{"formula": "Sn6S3TeSe2", "sg": "Cm", "xc": "r2SCAN meta-GGA", "remark": "doubtful: the reference from which the result counts may be unsound", "ΔE_mix vs. Cm Sn2STe and Cm Sn2SSe [meV per atom]": 3.978}
{"formula": "Mo2OF8", "sg": "C2/m", "xc": "r2SCAN+rVV10", "ρ_calc [g/cm3]": 3.672, "avg. NN distance rNN [angstrom]": 1.872, "b [angstrom]": 8.680, "lattice constant c [angstrom]": 6.409, "mean bond length at the Mo site for 6-fold coordination [angstrom]": 1.912}